Simulation summary

a 2-atom Fe cluster on hydroxylated monoclinic HfO2(-111), with 2.3 terminal OH and 2.3 bridging OH per nm², lowest form found, unreacted with the surface / PBEsol (remark: the same calculation in r2SCAN+rVV10 missed its lab check; may include a change of the surface itself; a cluster changed between flat and heaped in this method) / cluster binding energy per atom vs. separated adatoms on the surface (positive = bound) 0.86 eV / ΔE for detaching one adatom to infinite separation on the surface 1.71 eV / formation energy per metal atom (reference: bulk metal) 2.66 eV / binding energy per atom relative to free atoms (positive = bound) 3.00 eV
hexagonal lanthanum sesquioxide (P-3m1), Hf-H pair (Hf_La–H_i), charge +2, on the O site with 4 La at 2.37 to 2.45 Å, atom: O with 1 H at 0.99 Å, 5 La at 2.53 to 2.96 Å and 2 O at 2.64 to 2.88 Å, 1.0 Å from the defect / r2SCAN / ground-state Bader charge of O -1.42 e / O Bader charge variation ΔQ with respect to the perfect lattice 0.02 e